{"compound": "NaLaO2", "space_group": "R-3m", "method": "r2SCAN", "electronic contribution to the dielectric constant from r2SCAN": 3.58}
{"compound": "HfFr2Cl6", "space_group": "Fm-3m", "system": "temperature: 300", "method": "Boltzmann equation in r2SCAN", "mean relative phonon linewidth at 300 K (BTE, r2SCAN) [%]": 9.1}
{"compound": "TeS2", "space_group": "C2", "method": "r2SCAN", "electron effective mass [m₀]": 1.02}
{"compound": "PbLi3", "space_group": "Fm-3m", "method": "PBEsol", "logarithmic average phonon frequency ω_log [meV]": 11.9, "λ_L (clean limit) [nm]": 41, "clean-limit coherence length [nm]": 1638, "λ × mean-squared phonon energy [meV²]": 249}